DFT results

- a-AlF$_{3}$, reaction Al(HCOO)* + F* + HCOOH(g) → Al(HCOO)2* + HF(g) at a top Al atom (originally bonded to 5 F), 1.39 nm^2 surface supercell: HSE06-D3(BJ)//r2SCAN+rVV10 (remark: not checked against measurements; a state may be metastable; one site of one small amorphous model) ΔE$_{rxn}$ for the ligand-uptake step 0.35 eV
- fluorinated anatase TiO$_{2}$ (101) slab with 10.3 F atoms per square nanometre, reaction TiCl* + F* + SiCl4(g) → TiCl2* + SiFCl3(g) at a top Ti atom (originally bonded to 4 O and 2 F), 1.16 nm^2 surface supercell: RPBE//r2SCAN+rVV10 (remark: not checked against measurements; a state may be metastable) ΔE$_{rxn}$ for the ligand-uptake step 0.11 eV
- bare a-Al$_{2}$O$_{3}$ slab, reaction AlCl3(NH3)* + NH3(g) → AlCl3(NH3)2* at a top Al atom (originally bonded to 3 O), 1.11 nm^2 surface supercell: HSE06-D3(BJ)//r2SCAN+rVV10 (remark: not checked against measurements; a state may be metastable; one patch of a glass that a learned potential made) ΔE$_{rxn}$ for the ligand-uptake step -0.95 eV
- fluorinated monoclinic ZrO2(-111), with 18.0 F per nm², reaction Zr(hfac)2* + F* + Hhfac(g) → Zr(hfac)3* + HF(g) at a top Zr atom (originally bonded to already come out onto the surface, 6.4 Å from its site, and has 6 F), in a rebuilt form of the surface, 1.33 nm² cell: rev-vdW-DF2//r2SCAN+rVV10 (remark: not checked against measurements; crowded by its periodic images; the surface has many rebuilt forms, and lower ones may exist; the surface is metastable, as it has a lower form) ΔE$_{rxn}$ for the ligand-uptake step 0.10 eV
- fluorinated wurtzite ZnO(10$\bar{1}$0) with 11.9 F/nm², reaction Zn(py)* + pyridine(g) → Zn(py)2* (py = pyridine) at a top Zn atom (originally bonded to 4 F and 1 O), 1.34 nm^2 surface supercell: RPBE//r2SCAN+rVV10 (remark: not checked against measurements; a state may be metastable; the surface is metastable, as it has a lower form) ΔE$_{rxn}$ for the ligand-uptake step -0.42 eV
- amorphous HfO$_{2}$ with 6.7 F/nm², reaction Hf(NMe2)3* + F* + Ga(NMe2)3(g) → Hf(NMe2)4* + GaF(NMe2)2(g) at a top Hf atom (originally bonded to 5 F and 1 O), 1.19 nm^2 surface supercell: r2SCAN+rVV10 (remark: not checked against measurements; a state may be metastable; one patch of a glass that a learned potential made; the surface is metastable, as it has a lower form) ΔE$_{rxn}$ for the ligand-uptake step 1.64 eV
- LaF$_{3}$(0001) slab, reaction La* + F* + Ga(NMe2)3(g) → La(NMe2)* + GaF(NMe2)2(g) at a top La atom (originally bonded to 9 F), 1.33 nm^2 surface supercell: RPBE//r2SCAN+rVV10 (remark: not checked against measurements) ΔE$_{rxn}$ for the ligand-uptake step 1.33 eV
- fluorinated rutile SnO$_{2}$(110) surface with F coverage of 9.3 nm⁻², reaction Sn* + F* + Hacac(g) → Sn(acac)* + HF(g) at a top Sn atom (originally bonded to 5 O and 1 F), 1.29 nm^2 surface supercell: HSE06-D3(BJ)//r2SCAN+rVV10 (remark: not checked against measurements; sensitive to the slab's thickness) ΔE$_{rxn}$ for the ligand-uptake step 0.05 eV
- CuCl$_{2}$(001) slab, reaction Cu(HCOO)* + Cl* + HCOOH(g) → Cu(HCOO)2* + HCl(g) at a top Cu atom (originally bonded to 4 Cl), 1.67 nm^2 surface supercell: r2SCAN+rVV10 (remark: not checked against measurements; a lower magnetic state may exist; a state may be metastable) ΔE$_{rxn}$ for the ligand-uptake step 0.45 eV
- bare bixbyite Sc$_{2}$O$_{3}$(111) surface, reaction Sc(acac)2* + Hacac(g) → Sc(acac)3* + H* (on O) at a top Sc atom (originally bonded to 5 O), 1.67 nm^2 surface supercell: r2SCAN+rVV10 (remark: not checked against measurements; a state may be metastable; the last uptake includes an O atom's return to its site) ΔE$_{rxn}$ for the ligand-uptake step -0.86 eV
- HfF$_{4}$(100) slab, reaction Hf* + NH3(g) → Hf(NH3)* at a top Hf atom (originally bonded to 6 F), 1.52 nm^2 surface supercell: RPBE//r2SCAN+rVV10 (remark: not checked against measurements) ΔE$_{rxn}$ for the ligand-uptake step -0.90 eV
- YF$_{3}$(010) slab, reaction Y* + F* + Al(CH3)3(g) → Y(CH3)* + AlF(CH3)2(g) at a top Y atom (originally bonded to 8 F), 1.66 nm^2 surface supercell: r2SCAN+rVV10 (remark: not checked against measurements) ΔE$_{rxn}$ for the ligand-uptake step 0.80 eV
- clean (100) surface of CaO, reaction Ca(acac)* + Hacac(g) → Ca(acac)2* + H* (on O) at a top Ca atom (originally bonded to 5 O), 1.37 nm^2 surface supercell: RPBE//r2SCAN+rVV10 (remark: not checked against measurements) ΔE$_{rxn}$ for the ligand-uptake step -0.96 eV
- beta-ZrF$_{4}$ ($\bar{1}$11), reaction Zr(hfac)3* + F* + Hhfac(g) → Zr(hfac)4* + HF(g) at a top Zr atom (originally bonded to 6 F), 1.80 nm^2 surface supercell: RPBE//r2SCAN+rVV10 (remark: not checked against measurements; a state may be metastable; crowded by its periodic images) ΔE$_{rxn}$ for the ligand-uptake step 0.10 eV
- SnF4(001), reaction Sn* + F* + CH4(g) → Sn(CH3)* + HF(g) at a top Sn atom (originally bonded to 6 F), 1.65 nm² cell: HSE06-D3(BJ)//r2SCAN+rVV10 (remark: not checked against measurements) ΔE$_{rxn}$ for the ligand-uptake step -0.03 eV
- (111) surface of copper with one adatom, reaction Cu(hfac)* + Hhfac(g) → Cu(hfac)2* + 0.5 H2(g) at the added Cu atom (originally bonded to 3 Cu), 1.37 nm^2 surface supercell: RPBE//r2SCAN+rVV10 (remark: not checked against measurements; a state may be metastable; crowded by its periodic images) ΔE$_{rxn}$ for the ligand-uptake step 1.26 eV
- HfF$_{4}$(100) with an extra HfF$_{4}$ formula unit, reaction Hf(acac)2* + F* + Sn(acac)2(g) → Hf(acac)3* + SnF(acac)(g) at the added Hf atom (originally bonded to 6 F), 1.52 nm^2 surface supercell: r2SCAN+rVV10 (remark: not checked against measurements; a state may be metastable; crowded by its periodic images) ΔE$_{rxn}$ for the ligand-uptake step -0.54 eV
- F-terminated bixbyite In$_{2}$O$_{3}$(111) (3.4 F nm⁻²), reaction In* + F* + Zn(C2H5)2(g) → In(C2H5)* + ZnF(C2H5)(g) at a top In atom (originally bonded to 3 O and 3 F), 1.78 nm^2 surface supercell: RPBE//r2SCAN+rVV10 (remark: not checked against measurements; a state may be metastable) ΔE$_{rxn}$ for the ligand-uptake step 0.90 eV
- NiCl$_{2}$(10$\bar{1}$4) with an extra NiCl$_{2}$ formula unit, reaction Ni* + pyridine(g) → Ni(py)* (py = pyridine) at the added Ni atom (originally bonded to 4 Cl), 1.44 nm^2 surface supercell: RPBE//r2SCAN+rVV10 (remark: not checked against measurements; its electronic state is in doubt) ΔE$_{rxn}$ for the ligand-uptake step -0.92 eV
- AlN(0001), with three F for every four top Al atoms, reaction AlCl* + F* + HCl(g) → AlCl2* + HF(g) at a top Al atom (originally bonded to 3 N and 3 F), 1.33 nm² cell: HSE06-D3(BJ)//r2SCAN+rVV10 (remark: not checked against measurements; the polar slab has an unscreened field) ΔE$_{rxn}$ for the ligand-uptake step -0.30 eV
- NiF$_{2}$(110) slab, reaction Ni(CH3)* + F* + CH4(g) → Ni(CH3)2* + HF(g) at a top Ni atom (originally bonded to 5 F), 1.20 nm^2 surface supercell: HSE06-D3(BJ)//r2SCAN+rVV10 (remark: not checked against measurements; includes a rearrangement of the surface) ΔE$_{rxn}$ for the ligand-uptake step 2.95 eV
- amorphous SiO$_{2}$ at a free-OH density of 1.4 nm⁻², reaction Si* + CH3OH(g) → Si(OCH3)* + H* (on O) at a top Si atom (originally bonded to 4 O), 1.45 nm^2 surface supercell: HSE06-D3(BJ)//r2SCAN+rVV10 (remark: not checked against measurements; one patch of a glass that a learned potential made; the site is in a strained three-membered ring; the surface is metastable, as it has a lower form) ΔE$_{rxn}$ for the ligand-uptake step -1.90 eV
- α-PdCl2(110), reaction Pd* + CO(g) → Pd(CO)* at a top Pd atom (originally bonded to 4 Cl), 1.55 nm² cell: r2SCAN+rVV10 (remark: not checked against measurements) ΔE$_{rxn}$ for the ligand-uptake step -0.23 eV
- Ru(0001) with an adatom, reaction Ru(HCOO)* + HCOOH(g) → Ru(HCOO)2* + 0.5 H2(g) at the added Ru atom (originally bonded to 3 Ru), 1.57 nm² cell: rev-vdW-DF2//r2SCAN+rVV10 (remark: not checked against measurements; its electronic state is in doubt) ΔE$_{rxn}$ for the ligand-uptake step -1.06 eV
- fluorinated monoclinic ZrO2(-111), with 18.0 F per nm², reaction Zr* + F* + Si(CH3)3(OCH3)(g) → Zr(OCH3)* + SiF(CH3)3(g) at a top Zr atom (originally bonded to already come out onto the surface, 6.4 Å from its site, and has 6 F), in a rebuilt form of the surface, 1.33 nm² cell: r2SCAN+rVV10 (remark: not checked against measurements; includes a rearrangement of the surface; the surface has many rebuilt forms, and lower ones may exist; the surface is metastable, as it has a lower form) ΔE$_{rxn}$ for the ligand-uptake step -0.53 eV
- SrF$_{2}$(111) slab, reaction Sr* + F* + Hacac(g) → Sr(acac)* + HF(g) at a top Sr atom (originally bonded to 7 F), 1.29 nm^2 surface supercell: RPBE//r2SCAN+rVV10 (remark: not checked against measurements) ΔE$_{rxn}$ for the ligand-uptake step 1.19 eV
- MgCl2(10-14), reaction Mg(OCH3)* + Cl* + CH3OH(g) → Mg(OCH3)2* + HCl(g) at a top Mg atom (originally bonded to 5 Cl), 1.56 nm² cell: RPBE//r2SCAN+rVV10 (remark: not checked against measurements) ΔE$_{rxn}$ for the ligand-uptake step 0.55 eV
- F-terminated bixbyite Y$_{2}$O$_{3}$(111) (3.1 F nm⁻²), reaction YCl* + F* + SiCl4(g) → YCl2* + SiFCl3(g) at a top Y atom (originally bonded to 3 O and 3 F), 1.94 nm^2 surface supercell: HSE06-D3(BJ)//r2SCAN+rVV10 (remark: not checked against measurements; a state may be metastable) ΔE$_{rxn}$ for the ligand-uptake step -0.55 eV
- LiF(100) slab, reaction Li* + F* + Al(CH3)3(g) → Li(CH3)* + AlF(CH3)2(g) at a top Li atom (originally bonded to 5 F), 1.18 nm^2 surface supercell: ωB97M-V//r2SCAN+rVV10 (remark: not checked against measurements) ΔE$_{rxn}$ for the ligand-uptake step 1.45 eV
- InF$_{3}$(01$\bar{1}$2) slab, reaction In(CO)* + CO(g) → In(CO)2* at a top In atom (originally bonded to 6 F), 1.17 nm^2 surface supercell: rev-vdW-DF2//r2SCAN+rVV10 (remark: not checked against measurements; a state may be metastable) ΔE$_{rxn}$ for the ligand-uptake step 0.95 eV
- δ-phase ZnCl$_{2}$(100), reaction Zn* + Cl* + HCOOH(g) → Zn(HCOO)* + HCl(g) at a top Zn atom (originally bonded to 4 Cl), 1.82 nm^2 surface supercell: r2SCAN+rVV10 (remark: not checked against measurements) ΔE$_{rxn}$ for the ligand-uptake step 0.15 eV
- CdF2(111), reaction Cd(CH3)* + F* + Al(CH3)3(g) → Cd(CH3)2* + AlF(CH3)2(g) at a top Cd atom (originally bonded to 7 F), 1.50 nm² cell: RPBE//r2SCAN+rVV10 (remark: not checked against measurements; a state may be metastable) ΔE$_{rxn}$ for the ligand-uptake step 0.66 eV